DFT results

With MACE-MPA-0 (machine-learned potential), we obtain for NbPdSi (P-62m) a lowest Γ-point phonon frequency excluding acoustic modes (imaginary reported as negative) of 94.82 1/cm.

Calculations on wurtzite CdS (P63mc) (+1.5% biaxial strain in the (11-20) plane, other dimensions held) with hybrid DFT (HSE06) yield a calculated VBM–CBM gap of 2.03 eV. When unstrained CdS (wurtzite, P63mc) is measured, the band gap is 2.41 eV (300 K).

Calculations on rhombohedral Be3Sr3SbAs2H3 (R3) with DFT (r2SCAN) yield a static dielectric constant κ of 13.2.

Calculations on monoclinic AlGa2P2As (Cm) with optB88-vdW yield a hole conductivity effective mass (directional harmonic mean) of 0.213 m_0.

Calculations on tetragonal GaCd2LiS4 (I-42m) (-1.5% equibiaxial strain in (001)) with DFT (PBEsol) yield a lowest Γ-point phonon frequency excluding acoustic modes (imaginary reported as negative) of 65.57 1/cm.

With EAM (force field), we obtain for cubic PtWTaTi (F-43m) a mean atomic volume of 17.1 Å³ per atom.

With PET-MAD-S 1.6 (machine-learned potential), we obtain for MgCd3S3Se (P3m1) (-1.2% biaxial strain in the (0001) plane) an energy relative to the unstrained structure of 2.071 meV per atom and an avg. in-plane stress (+ = tension) of -1.081 GPa.

With HSEsol, we obtain for trigonal CMo2 (P-3m1) a calculated VBM–CBM gap of 0.00 eV. Experiment gives CMo2 (hexagonal, L'3 type, P63/mmc) a band gap of 0 eV (a metal, no gap).

With DD-RSH-CAM, we obtain for Na2PbI4 (Cmmm) a calculated smallest direct gap of 4.606 eV.

With DFT (PBEsol), we obtain for monoclinic LiNa2N9 (C2/m) a hole conductivity effective mass (directional harmonic mean) of 2.201 m_0, a max. Γ phonon freq. (computed cell) of 2183 1/cm and a ΔE_mix vs. R-3m NaN3 and R-3m LiN3 of 8.232 meV per atom.

Calculations on orthorhombic AgScSrSe3 (Cmcm) with DFT (r2SCAN) yield a lowest Γ-point phonon frequency excluding acoustic modes (imaginary reported as negative) of 39.06 1/cm, an ε∞ (isotropic average) of 7.555 and a mean long-wavelength refractive index of 2.749.

With vdW-DF2, we obtain for orthorhombic BiIn6Ba2Sb (Amm2) a ΔHf of -0.38 eV per atom.

Calculations on CsNa2Sb (Fm-3m) with SOGGA (remark: doubtful) yield an ε∞ (isotropic average) of 10.06 and a mean long-wavelength refractive index of 3.171.

With DD-r²SCANH, we obtain for Sc2In2AlN5 (R3m) a calculated VBM–CBM gap of 3.12 eV.

With PBEsol+D3(BJ), we obtain for Be2Sn2P3Bi (C2) (remark: doubtful: the gap is so narrow that the bands may be crossed or inverted) a calculated VBM–CBM gap of 0.10 eV.

With AM05, we obtain for VSn3 (I4/mmm) (remark: doubtful: it includes the strain energy of another functional's geometry) a ΔHf of 0.30 eV per atom.

Calculations on triclinic ZrHfPb2O6 (P1) with DFT (PBEsol) (remark: without LO-TO splitting) yield a maximum zone-center phonon frequency (no LO-TO splitting) of 772 1/cm.

With hybrid DFT (HSE06), we obtain for hexagonal Mo3Ta4 (P6/mmm) a density of electronic states g(E) within roughly 0.2 eV on either side of the Fermi level of 0.671 states/eV per atom, a Voigt–Reuss–Hill shear modulus of 71.64 GPa, an aggregate Young's modulus Y (VRH) of 194.8 GPa, an elastic stiffness constant C11 of 374.6 GPa, an elastic stiffness constant C12 of 208.7 GPa and an elastic stiffness constant C13 of 140.4 GPa.

Calculations on trigonal CoFe2 (P-3m1) with hybrid DFT (HSE06) yield a mean atomic volume of 11.8 Å³ per atom.

Calculations on Ti6CN5 (P-3m1) with DFT (r2SCAN) yield a mean atomic volume of 9.6 Å³ per atom.

Calculations on tetragonal NbFr2SeICl4 (I4mm) with DFT (r2SCAN) (remark: doubtful: two programs disagree under PBEsol) yield a cell length c of 10.63 Å.

Calculations on trigonal MnTiTe4 (P-3m1) with DFT-LDA yield a density of electronic states g(E) within roughly 0.2 eV on either side of the Fermi level of 0.624 states/eV per atom, a spin polarisation near the Fermi level of -32.45 %, a largest on-site spin moment of 2.345 Bohr magnetons, a Voigt–Reuss–Hill shear modulus of 23.14 GPa, an aggregate Young's modulus Y (VRH) of 58.35 GPa and an elastic stiffness constant C11 of 91.47 GPa.

Calculations on cubic IrCdLiH6 (F-43m) with BLYP+D3(BJ)+SOC yield a lowest Γ-point phonon frequency excluding acoustic modes (imaginary reported as negative) of -305.9 1/cm.

Calculations on SiC (P3m1) (+3% biaxial strain in the (11-20) plane, other dimensions held) with BEEF-vdW yield a calculated smallest direct gap of 2.925 eV. When unstrained SiC (3C, F-43m) is measured, the smallest direct gap is 6.0 eV (298 K).